DFT results

Q: What does PBEsol+DMFT give for tetragonal Ni1 Pd5 in P4/mmm, #123?
A: The calculated band-gap energy is 0.0 eV.

Q: What does DFT-HSE06 give for tetragonal Al5 Co4 Ni1 in P4/mmm, #123?
A: The DOS within ~0.2 eV of EF is 0.252 states/eV per atom.

Task: estimate the rVV10 result for monoclinic In8 S3 Se3 Te2 in Pm, #6.
Answer: calculated energy gap between occupied and unoccupied states 0.072 eV

Task: estimate the mBEEF result for a C(N) center (next to 3 Ta and 3 Ti) in trigonal Al2 N2 Ta1 Ti3 in P3m1, #156 (on 1 of 8 sublattice sites) (remark: doubtful: it includes the strain energy of another functional's geometry).
Answer: energy of substitution 1.0 eV

Q: What does DFT (LDA) give for a 2D form of triclinic As1 S2 Tl1 in P-1, #2 (number of layers: 1)?
A: The calculated band-gap energy is 1.3 eV.
Experimentally, bulk As1 S2 Tl1 (lorandite, P21/c) has a band gap of 1.8 eV.

Q: What does PBE0 give for triclinic Lu4 O12 Zr3 in P-1, #2?
A: The calculated widest DOS gap near the Fermi level EF is 6.647 eV and the calculated energy gap between occupied and unoccupied states is 6.647 eV.

Task: estimate the DFT-r2SCAN result for monoclinic Mg1 Te2 Zn1 in Pm, #6.
Answer: formation energy per atom -0.8 eV/atom

Task: estimate the r2SCAN+D3(BJ) result for monoclinic Ge3 N8 Si3 in Cc, #9 (remark: doubtful).
Answer: directional harmonic mean hole mass ⟨1/mh*⟩⁻¹ 1.297 m0

Q: What does DFT-PBEsol give for a Nb(Si) center in 3C-silicon carbide (on 1 of 27 sublattice sites) (remark: doubtful)?
A: The net μ_spin per cell is 0.288 μ_B and the largest single-site spin moment (m_max) is 0.015 μ_B.

Task: estimate the DFT-r2SCAN result for the (100) surface of Ni4ZnAl in C2/m (3.8 Å film).
Answer: average nearest-neighbour interatomic distance 2.383 Å, slab thickness between the outermost nuclei 2.357 Å and shortest interatomic distance d_min 2.357 Å

Q: What does r2SCAN+D3(BJ) give for a sheet of InSbSe3 in P3m1 (2 layers) (remark: doubtful)?
A: The electron affinity χ is 4.3 eV.

Task: estimate the DFT-r2SCAN result for a V(Nb)× center in tetragonal Nb2 Sc1 Si2 in P4/mbm, #127 (30-atom supercell).
Answer: average outward breathing displacement of the defect's nearest neighbours -0.028 Å and displacement d_max of the most displaced host atom 0.047 Å

Q: What does HSE12s give for the (100) surface of tetragonal Cu1 Mg4 Pt1 in I422, #97 (6.4 Å thick film) (remark: doubtful)?
A: The DOS within ~0.2 eV of EF is 0.339 states/eV per atom.

Q: What does DFT-PBEsol give for a Ca(Y) center in tetragonal Ga2 Y1 Zn6 in P4/mmm, #123 (on 1 of 4 sublattice sites)?
A: The DOS within ~0.4 eV of EF is 0.245 states/eV per atom.

Task: estimate the BEEF-vdW result for the (100) surface of tetragonal Ag2 Mg1 S4 Ti1 in I-4, #82 (14.1 Å thick film).
Answer: calculated band-gap energy 1.2 eV

Task: estimate the DFT-r2SCAN result for a P(C) center in hexagonal Al1 C2 Nb4 Zn1 in P-6m2, #187 (on 1 of 8 sublattice sites).
Answer: DOS within ~0.4 eV of EF 0.468 states/eV per atom

Task: estimate the r2SCAN+SOC result for tetragonal Ga1 Mg1 Pd2 Sr1 in I-4m2, #119.
Answer: calculated band-gap energy 0.0 eV

Task: estimate the DFT-HSE06 result for trigonal Mo1 Ta2 Ti6 in P-3, #147.
Answer: DOS within ~0.4 eV of EF 0.614 states/eV per atom

Q: What does DFT-r2SCAN give for triclinic Fe3 Ni2 Pt2 in P-1, #2?
A: The calculated band-gap energy is 0.0 eV.

Q: What does DFT-r2SCAN give for Re substituting for Si in Ni2SiO4 in Fd-3m (1 in 8) (remark: doubtful)?
A: The net μ_spin per cell is 29 μ_B and the largest single-site spin moment (m_max) is 1.683 μ_B.

Q: What does DFT-HSE06 give for the (100) surface of tetragonal Hg2 Mg3 Se5 in I-4m2, #119 (6.4 Å thick film)?
A: The calculated direct gap Eg,dir is 1.866 eV.

Q: What does HSE12s give for a (110) film of Ag3Cu (about 8 Å thick ({100} on the underlying cubic axes), with Zn for the outermost Ag) (remark: doubtful)?
A: The work function φ is 4.1 eV.

Q: What does SevenNet-0 (machine-learned potential) give for AgAu5 in P-1?
A: The V/N is 18 Å^3/atom.

Q: What does SevenNet-l3i5 (machine-learned potential) give for orthorhombic Al5 Co6 Nb1 in Cmmm, #65?
A: The bulk elastic modulus is 175 GPa.

Task: estimate the DFT-r2SCAN result for the (110) surface of tetragonal Fe1 Pt5 in P4/mmm, #123 (5.8 Å thick film).
Answer: surface energy 2.1 J m-2

Task: estimate the r2SCAN+D4 result for the (100) surface of BiF3 in Pnma (13.0 Å film).
Answer: surface energy 0.6 J m-2

Task: estimate the DFT-HSE06 result for the (11-20) surface of Ag3Cu2Al3 in P3m1 (7.1 Å film).
Answer: work function φ 4.2 eV

Task: estimate the sX-LDA result for a S(N) center in cubic PdCu3N (copper palladium nitride) in Pm-3m, #221 (on 1 of 8 sublattice sites).
Answer: DOS within ~0.4 eV of EF 0.085 states/eV per atom

Task: estimate the PET-MAD-S 1.6 (machine-learned potential) result for Pd2Cu2In in C2/m.
Answer: V/N 15 Å^3/atom

Task: estimate the WC result for the (110) surface of cubic Mo1 Nb2 V1 in F-43m, #216 (8.9 Å thick film).
Answer: work function φ 4.1 eV

Task: estimate the MGGAC result for orthorhombic F1 H4 K5 in Immm, #71 (remark: doubtful).
Answer: directional harmonic mean hole mass ⟨1/mh*⟩⁻¹ 2.000 m0

Task: estimate the DFT-r2SCAN result for the (10-10) surface of rhombohedral Mg3 Rh4 V1 in R-3m, #166 (3.7 Å thick film).
Answer: average nearest-neighbour interatomic distance 2.449 Å, slab thickness between the outermost nuclei 3.678 Å and shortest interatomic distance d_min 2.154 Å